Simulation summary

At the HSE06 level, the (100) face of Ag$_{2}$Br$_{2}$Cl$_{3}$Cs$_{3}$ (space group I4/mmm) (5.1 Å film) shows a theoretical band-gap energy of 4.08 eV.
At the HSE06 level, SrGaSiH (space group P3m1) shows a theoretical band-gap energy of 0.96 eV.